Calculated properties

compound; symmetry; system; theory; remark; result
CMgN2; P6_3/mmc; under uniaxial strain of -2.4% in the [1-100] direction; SevenNet-l3i5 (machine-learned potential); -; volume 11.0 Å³ per atom
Ca2O6ScTa; Fm-3m; -; HSE06; -; calculated band gap 4.76 eV
MgY2Al; Fm-3m; -; PBEsol; -; "electron-phonon coupling constant λ 0.204; electrons' mean free path at 300 K 7.212 nm"
PdCuSb2; P-3m1; -; AM05; -; volume 19.6 Å³ per atom
AlMoTaTi; F-43m; -; PET-OMAD-S (machine-learned potential); -; volume 15.9 Å³ per atom
AuLi; Pmma; -; r2SCAN; -; volume 15.1 Å³ per atom
BaNSnSr2; P4/mmm; -; WC; -; density of states within about 0.2 eV of the Fermi level 1.053 states/eV per atom
At2Pb; P6_3mc; under uniaxial strain of +2.4% in the [11-20] direction; CAM-B3LYP; -; calculated smallest direct gap 4.534 eV
BiCuO4; I-4; -; PBEsol; doubtful: two programs disagree under PBEsol; formation energy -0.47 eV per atom
Mg2Nb2O7; C2/m; -; PBEsol; -; "lowest optical phonon at the zone centre (negative if imaginary) 35.19 cm⁻¹; mean electronic relative permittivity 3.766; long-wavelength refractive index (mean over directions) 1.941"
Ag2AlAsS4; P1; -; r2SCAN; -; hole mass (harmonic mean over directions) 1.011 m_e
BaMg2P2; I4/mmm; -; vdW-DF2; -; calculated smallest direct gap 1.386 eV